DFT results

With r2SCAN+D3(BJ), we obtain for InGaS3 (R-3) (+1.5% uniaxial strain along [0001], other dimensions held) an energy relative to the unstrained cell of 2.031 meV/atom and a uniaxial stress, positive in tension of 2.162 GPa.
Calculations on InAlN2 (Pmc21) (+0.8% biaxial strain in the (001) plane) with PET-OMat-S (machine-learned potential) yield an energy relative to the unstrained cell of 1.667 meV/atom and a mean in-plane stress, positive in tension of 2.514 GPa.
With Stillinger-Weber (force field), we obtain for sphalerite zinc monoselenide (+3% biaxial strain in the (111) plane) an energy relative to the unstrained cell of 15.26 meV/atom and a mean in-plane stress, positive in tension of 3.677 GPa.
Calculations on ordered MoSe0.5Te1.5 (P3m1) (-0.75% biaxial strain in the (0001) plane) with PET-OMAD-S+D3(BJ) (machine-learned potential) yield an energy relative to the unstrained cell of 1.429 meV/atom and a mean in-plane stress, positive in tension of -1.423 GPa.
With CHGNet 0.3.0 (machine-learned potential), we obtain for Ti2ZrBa3O9 (P4mm) (-3.6% biaxial strain in the (001) plane, other dimensions held) an energy relative to the unstrained cell of 42.29 meV/atom and a mean in-plane stress, positive in tension of -14.87 GPa.
With PBEsol, we obtain for D019 YAl3 (P63/mmc) (-3.6% biaxial strain in the (0001) plane, other dimensions held) (remark: doubtful) an energy relative to the unstrained cell of 29.49 meV/atom.
With PET-OMat-S (machine-learned potential), we obtain for Ag5CuSn2 (Pm) (+2.25% shear strain between [001] and [010]) an energy relative to the unstrained cell of 0.486 meV/atom and a shear stress of 0.386 GPa.
Calculations on GaAlP2 (R3m) (+3.6% biaxial strain in the (0001) plane, other dimensions held) with PBE yield an energy relative to the unstrained cell of 31.85 meV/atom and a mean in-plane stress, positive in tension of 6.171 GPa.
With PET-OMAD-S (machine-learned potential), we obtain for a freestanding sheet of aluminium nitride (-1.6% uniaxial strain along a shortest lattice vector) an energy relative to the unstrained cell of 3.695 meV/atom and a uniaxial stress, positive in tension of -1.737 N/m.
With Stillinger-Weber (force field), we obtain for ordered Hg0.5Zn0.5S0.5Se0.5 (R3m) (+1% uniaxial strain along [0001]) an energy relative to the unstrained cell of 0.667 meV/atom and a uniaxial stress, positive in tension of 0.891 GPa.
Calculations on NbTa4HfC6 (P3m1) (-1.2% uniaxial strain along [11-20]) with PET-OMat-S (machine-learned potential) yield an energy relative to the unstrained cell of 2.124 meV/atom and a uniaxial stress, positive in tension of -4.998 GPa.
With PBE, we obtain for Ni3Y2LuSb3 (P3m1) (+2% uniaxial strain along [11-20]) an energy relative to the unstrained cell of 3.400 meV/atom and a uniaxial stress, positive in tension of 2.607 GPa.
With PBE, we obtain for a sheet of SnBiSbTe4 (+1.5% biaxial strain in its plane) an energy relative to the unstrained cell of 2.948 meV/atom and a mean in-plane stress, positive in tension of 1.326 N/m.
Calculations on ordered NbAs0.25P0.75 (C2) (-1% uniaxial strain along [010]) with PBE yield an energy relative to the unstrained cell of 1.075 meV/atom and a uniaxial stress, positive in tension of -2.007 GPa.
With MACE-MPA-0 (machine-learned potential), we obtain for AlGa2ScO6 (Cm) (+1.5% biaxial strain in the (100) plane) an energy relative to the unstrained cell of 2.975 meV/atom and a mean in-plane stress, positive in tension of 2.632 GPa.
Calculations on ordered Hf0.5Ti0.5O2 (I-4m2) (-2% biaxial strain in the (100) plane) with SevenNet-0 (machine-learned potential) yield an energy relative to the unstrained cell of 10.24 meV/atom and a mean in-plane stress, positive in tension of -6.466 GPa.
Calculations on Sc2H3P3O9 (P63/m) (+3.6% biaxial strain in the (0001) plane) with SevenNet-0 (machine-learned potential) yield an energy relative to the unstrained cell of 4.439 meV/atom and a mean in-plane stress, positive in tension of 1.088 GPa.
Calculations on Ga4PAs2Sb (Pm) (-1.5% biaxial strain in the (100) plane) with GFN1-xTB (tight binding) yield an energy relative to the unstrained cell of 4.363 meV/atom and a mean in-plane stress, positive in tension of -1.931 GPa.
Calculations on ordered NbAs0.5P0.5 (Cm) (+2% uniaxial strain along [001], other dimensions held) with PET-OMat-S (machine-learned potential) yield an energy relative to the unstrained cell of 6.012 meV/atom and a uniaxial stress, positive in tension of 5.475 GPa.
Calculations on Nb2TaC3 (Immm) (-1.2% biaxial strain in the (100) plane) with MACE-MPA-0 (machine-learned potential) yield an energy relative to the unstrained cell of 6.792 meV/atom and a mean in-plane stress, positive in tension of -8.132 GPa.
With PET-OMAD-S (machine-learned potential), we obtain for GeSc2Se2Te2 (Imm2) (-3.6% uniaxial strain along [001], other dimensions held) an energy relative to the unstrained cell of 15.37 meV/atom and a uniaxial stress, positive in tension of -5.716 GPa.
With SevenNet-l3i5 (machine-learned potential), we obtain for ZnHfO3 (R32) (+2.25% uniaxial strain along [0001], other dimensions held) an energy relative to the unstrained cell of 3.169 meV/atom and a uniaxial stress, positive in tension of 3.521 GPa.
Calculations on BaPbZr2O6 (P4/mmm) (+1% biaxial strain in the (001) plane, other dimensions held) with PBE yield an energy relative to the unstrained cell of 3.213 meV/atom and a mean in-plane stress, positive in tension of 3.517 GPa.
Calculations on trimolybdenum phosphide (I-42m) (-2.25% uniaxial strain along [001], other dimensions held) with PET-OMat-S (machine-learned potential) yield an energy relative to the unstrained cell of 9.032 meV/atom and a uniaxial stress, positive in tension of -9.187 GPa.
Calculations on cristobalite-type boron orthophosphate (I-4) (+2.25% biaxial strain in the (001) plane) with MACE-MPA-0+D3(BJ) (machine-learned potential) yield an energy relative to the unstrained cell of 2.383 meV/atom and a mean in-plane stress, positive in tension of 1.635 GPa.
With LDA, we obtain for ordered Pt2Ge0.25Si0.75 (P2/m) (+0.5% biaxial strain in the (001) plane) (remark: doubtful: it includes the strain energy of another functional's geometry) an energy relative to the unstrained cell of 2.188 meV/atom.
Calculations on In4Te2SeS (P3m1) (-0.5% uniaxial strain along [11-20]) with PBE+D3(BJ) yield an energy relative to the unstrained cell of 0.172 meV/atom and a uniaxial stress, positive in tension of -0.241 GPa.
Calculations on caesium silver antimony chloride double perovskite (Fm-3m) (+2% biaxial strain in the (110) plane, other dimensions held) with PET-OMAD-S+D3(BJ) (machine-learned potential) yield an energy relative to the unstrained cell of 4.941 meV/atom and a mean in-plane stress, positive in tension of 1.314 GPa.
With CHGNet 0.3.0 (machine-learned potential), we obtain for wurtzite aluminium antimonide (+1.6% biaxial strain in the (0001) plane) an energy relative to the unstrained cell of 3.263 meV/atom and a mean in-plane stress, positive in tension of 0.919 GPa.
Calculations on ordered MgGa0.5Al1.5O4 (Cm) (+1.5% uniaxial strain along [010], other dimensions held) with MACE-MPA-0 (machine-learned potential) yield an energy relative to the unstrained cell of 1.846 meV/atom and a uniaxial stress, positive in tension of 3.783 GPa.
Calculations on anatase TiO2 (I41/amd) (-3% biaxial strain in the (110) plane, other dimensions held) with GFN1-xTB (tight binding) yield an energy relative to the unstrained cell of 17.69 meV/atom and a mean in-plane stress, positive in tension of -9.916 GPa.
Calculations on inverse spinel magnesium gallium oxide (Imma) (+1.5% uniaxial strain along [001]) with PET-OMAD-S (machine-learned potential) yield an energy relative to the unstrained cell of 1.356 meV/atom and a uniaxial stress, positive in tension of 2.778 GPa.